Calculated properties

| Compound | Space group | Case | Method | Transverse strain (along [1-10], at 1% tensile strain) [%] | Transverse strain (along [1-10], at 2.5% tensile strain) [%] | Transverse strain (along [1-10], at 5% tensile strain) [%] | Transverse strain (along [1-10], at 7.5% tensile strain) [%] | Transverse strain (along [1-10], at 10% tensile strain) [%] | Transverse strain (along [1-10], at 12.5% tensile strain) [%] |
|---|---|---|---|---|---|---|---|---|---|
| InP | F-43m | in tension along [221], other stresses relaxed | r2SCAN | -0.1 | -0.1 | -0.3 | -0.3 | -0.4 | -0.3 |